Simulation summary

## NiP₂V [P6₃/mmc, no. 194]
r²SCAN results
density: 5.556 g/cm^3
mean nearest-neighbor separation: 2.314 Å
lattice constant a: 3.285 Å
c-axis lattice parameter: 10.97 Å
mean bond length between the V site and its 8 nearest neighbours: 2.484 Å

## Al₂Cr₇ [P3̄m1, no. 164]
r²SCAN results
heat of formation: 0.15 eV per atom

## GeNO₂Y [Imma, no. 74]
MACE-MPA-0+D3(BJ) (machine-learned potential) results
lowest zone-centre optic mode frequency (negative when imaginary): -48.74 1/cm

## Al2BiSbO8 [Immm]
HSE06 results
density: 6.711 g/cm^3
mean nearest-neighbor separation: 1.937 Å
lattice constant a: 6.153 Å
lattice constant b: 6.356 Å
c-axis lattice parameter: 6.487 Å
avg. distance from Bi to its 6 NNs: 2.063 Å

## In₂MgSe₆Zn₂ [P1, no. 1], (100) plane strained biaxially by -2%
MACE-MPA-0 (machine-learned potential) results
remark: without LO-TO splitting
top zone-centre optical mode: 283 1/cm

## Ag6InSn [P-6m2]
r²SCAN results
room-temperature resistivity: 8.9 μΩ-cm

## HgK₂Se₄Sn [I4̄2m, no. 121]
HSE06 results
computed E_g (direct): 2.387 eV

## CO₃Sr [R3m, no. 160], uniaxially strained by +2% along [11̄00]
r²SCAN results
lowest zone-centre optic mode frequency (negative when imaginary): 132.8 1/cm
direction-averaged optical dielectric constant: 2.715
n_∞ (orientational average): 1.648
measured: unstrained CO3Sr (Pnma): refractive index = 1.61 (at 589 nm)

## GeInSn₄Te₆ [C2/m, no. 12]
PBEsol results
bulk modulus B: 48 GPa

## H₆Na₂Pd [Fm3̄m, no. 225]
HSE06+BSE results
binding energy of the lowest Q = 0 exciton: 0.778 eV
lowest dipole-allowed exciton energy: 4.204 eV
589 nm refractive index with excitonic contributions included: 2.189

## D022 Al₃Nb
rev-vdW-DF2 results
average volume per atom: 16.0 A^3/atom

## ScHfNi [P4/nmm], on the lattice of YHfNi
LDA (VWN) results
density of electronic states g(E) within roughly 0.2 eV on either side of the Fermi level: 1.081 states/eV per atom

## Br₅ClMgPb₂ [Cm, no. 8]
SCAN+rVV10 results
remark: doubtful: it includes the strain energy of another functional's geometry
heat of formation: -1.42 eV per atom

## AgMgSr₂ [Amm2, no. 38]
PBEsol+SOC results
density of electronic states g(E) within roughly 0.2 eV on either side of the Fermi level: 0.725 states/eV per atom

## Fe4SbAs [Imma]
vdW-DF2 results
magnetic moment per atom: 1.63 μB per atom

## FeRhZr₂ [Cmmm, no. 65]
vdW-DF-cx results
magnetic moment per atom: 0.18 μB per atom